rhombohedral CsYAc2Sb2Te2 (R-3m) was studied in HSE06 hybrid DFT, where its computed E_gap equals 0.7 eV.
Within r2SCAN+U+rVV10, tetragonal BiFeO4 (I4_1md) is found to have a computed minimum vertical gap between the valence and conduction bands of 0.29 eV.
Within r2SCAN meta-GGA, the (011) surface of Lu4Al2O9 (P21/c) is found to have an E_surf of 1.5 J m⁻².
Within r2SCAN meta-GGA, orthorhombic Ba3MgAu5 (Pmmn) is found to have a K_0 of 46 GPa.